Simulation summary

Formula & Space group & Functional & Result \\
\hline
AcNiO$_6$Os & P312 & r2SCAN+U & d$_{NN}$(Os–O) 1.88 Å; d$_{NN}$(Ni–O) 2.02 Å; d$_{NN}$(Ac–O) 2.53 Å \\
Rb2MnInBr6 & Fm-3m & r2SCAN+U+rVV10 & d$_{NN}$(Mn–Br) 2.65 Å; d$_{NN}$(In–Br) 2.82 Å; d$_{NN}$(Rb–Br) 3.87 Å \\
Ag$_2$Nb$_3$Se$_6$Te & Amm2 & r2SCAN & d$_{NN}$(Nb–Se) 2.58 Å; d$_{NN}$(Ag–Se) 2.70 Å; d$_{NN}$(Te–Se) 2.75 Å \\
C20H24CoN14O4 & P-1 & r2SCAN+rVV10 & d$_{NN}$(O–H) 0.97 Å; d$_{NN}$(C–H) 1.07 Å; NN N–N separation 1.31 Å; d$_{NN}$(C–N) 1.32 Å; NN C–C separation 1.38 Å; d$_{NN}$(Co–O) 2.07 Å \\
Ga$_{12}$GeY$_4$ & Im$\bar{3}$m & r2SCAN & NN Ga–Ga separation 2.72 Å; d$_{NN}$(Ga–Ge) 2.72 Å; d$_{NN}$(Y–Ga) 3.08 Å \\
Ge$_2$Y$_3$Zn$_9$ & Immm & r2SCAN & NN Zn–Zn separation 2.46 Å; d$_{NN}$(Zn–Ge) 2.52 Å; d$_{NN}$(Y–Zn) 3.05 Å \\
Br$_2$I$_4$K$_2$Tc & C2/m & r2SCAN+rVV10 & d$_{NN}$(Tc–Br) 2.52 Å; d$_{NN}$(Tc–I) 2.73 Å; d$_{NN}$(K–Br) 3.39 Å \\
AlBa$_6$Mg & I4/mmm & r2SCAN & d$_{NN}$(Ba–Al) 3.67 Å; d$_{NN}$(Ba–Mg) 3.67 Å; NN Ba–Ba separation 4.20 Å \\